| formula | symmetry | functional | result |
|---|---|---|---|
| Ca-Pt-Ga compound CaPtGa₃ | No. 63 | DFT (r2SCAN) | L* 81; color coordinate a* -1; CIELAB b* (+ yellow, − blue) 5; C* (CIELAB color) 6 |
| B1 cerium nitride | - | DFT (r2SCAN) | volume-normalized absorption cross section of a small nanosphere in water (400–700 nm) 13 μm²/μm³; volume-normalized absorption cross section of a small nanosphere in water (700–1350 nm) 14 μm²/μm³ |
| calcium zirconium manganese silicide (CaZrMn₄Si₄) | No. 123 | DFT (r2SCAN) | ⟨q_Bader⟩(Ca) 1.35 e; ⟨q_Bader⟩(Zr) 1.62 e; ⟨q_Bader⟩(Mn) 0.15 e; ⟨q_Bader⟩(Si) -0.89 e |
| rubidium mercury manganese chloride (Rb₃Hg₂MnCl₉) | No. 164 | r²SCAN+U+rVV10 shifted to the HSE06 gap | real part of the refractive index at 589 nm with the electric field perpendicular to c 2.01; refractive index at 589 nm for light polarized along c 1.99 |
| Ba-Ir compound BaIr | No. 194 | r²SCAN+rVV10 | ħω_p (intraband, unscreened) 2.80 eV; minimum unscreened ħω_p over polarizations 1.44 eV; lowest volume plasmon energy E_p 8.10 eV; solar absorptance at zero transmittance 58 %; T_vis of a 10 nm film 40 %; spectral width of the indefinite-permittivity range 0.08 eV |
| C₁₃H₁₅F₅OZn | No. 2 | r²SCAN+rVV10 | minimum H–C interatomic distance 1.09 Å; minimum C–F interatomic distance 1.33 Å; nearest-neighbour spacing d(C–C) 1.38 Å; minimum C–O interatomic distance 1.43 Å; minimum Zn–C interatomic distance 1.92 Å |
| cesium potassium tin bromide (Cs₂KSn₂Br₇) | No. 139 | r²SCAN+rVV10 | mean atomic volume 40.1 Å^3/atom |
| Nb-V-Ga compound NbV₂Ga | No. 123 | DFT (r2SCAN) | bulk elastic modulus 138 GPa |
| Mg-Zr-Au compound MgZr₂Au | No. 99 | DFT (r2SCAN) | ε_2 at 0.5 eV excluding the intraband (Drude) term 41; ε_2 at 0.75 eV excluding the intraband (Drude) term 41; ε_2 at 1 eV excluding the intraband (Drude) term 40; ε_2 at 1.25 eV excluding the intraband (Drude) term 35; ε_2 at 1.5 eV excluding the intraband (Drude) term 34; ε_2 at 2 eV excluding the intraband (Drude) term 24 |
| Ta-Rh-Pt compound TaRh₆Pt₂ | No. 12 | DFT (r2SCAN) | density of electronic states at ε_F 1.02 per eV per atom |
| Pb₅As₃O₉Cl | No. 176 | DFT (r2SCAN) | average atomic basin volume of lead from Bader analysis 23.5 Å^3; average atomic basin volume of arsenic from Bader analysis 18.3 Å^3; average atomic basin volume of oxygen from Bader analysis 14.6 Å^3; average atomic basin volume of chlorine from Bader analysis 27.0 Å^3 |
| potassium chromium neptunium telluride (K₂CrNpTe₄) | No. 10 | r²SCAN+rVV10 | N(E_F) with SOC 0.26 per eV per atom |
| In2SnO5 | Cmcm | DFT (r2SCAN) | elastic constant C11 231 GPa; elastic constant C12 123 GPa; elastic constant C13 120 GPa; elastic constant C22 267 GPa; elastic constant C23 98.9 GPa; elastic constant C33 267 GPa |
| gallium aluminum oxide (GaAlO₃) | No. 155 | DFT (r2SCAN) | elastic constant C11 451 GPa; elastic constant C12 179 GPa; elastic constant C13 131 GPa; elastic constant C33 433 GPa; elastic constant C44 113 GPa; elastic constant C14 21.5 GPa |
| Sr2RhPtGa4 | Amm2 | DFT (r2SCAN) | density of electronic states at ε_F 0.46 per eV per atom |
| calcium palladium gallium silicide (CaPdGa₂Si) | No. 63 | DFT (r2SCAN) | bulk elastic modulus 87 GPa |
| rubidium silver protactinium selenide (Rb₂Ag₂PaSe₄) | No. 12 | r²SCAN+rVV10 | calculated band-gap energy 0.79 eV |
| Zr-Co-In compound ZrCo₄In | No. 216 | DFT (r2SCAN) | heat of formation -0.17 eV/atom |
| RbGeBrF₂ | No. 11 | r²SCAN+rVV10 | principal component of the electric field gradient at the fluorine site 10.6 ×10²¹ V/m²; EFG asymmetry parameter η at the F site 0.02 |
| C₁₀H₅ClO₃ | No. 2 | r²SCAN+rVV10 shifted to the HSE06 gap | absorption threshold for vertical transitions at α = 1 μm⁻¹ 4.08 eV; calculated optical absorption onset relative to E_g 0.23 eV; absorption threshold for vertical transitions at α = 10 μm⁻¹ 4.48 eV; α_direct at λ = 589 nm 0.00 per μm; η_max of an ideal 0.5 μm thick solar cell (direct transitions only) 0.0 % |
| vanadium dioxide | No. 2 | r²SCAN+U | effective mass of electrons 2.80 mₑ |
| Na6MnBr6Cl2 | Fm-3m | hybrid DFT (HSE06) | maximum magnitude of the atomic-sphere moment μ(Mn) 4.58 μ_B |
| ordered K₀.₅Li₀.₅NH₂ | No. 62 | r²SCAN+rVV10 | elastic constant C44 11.7 GPa; elastic constant C55 17.5 GPa; elastic constant C66 10.1 GPa |
| La-Ni-Sn compound LaNi₂Sn₂ | No. 129 | DFT (r2SCAN) | volume-normalized absorption cross section of a small nanosphere in water (400–700 nm) 19 μm²/μm³; volume-normalized absorption cross section of a small nanosphere in water (700–1350 nm) 8.4 μm²/μm³ |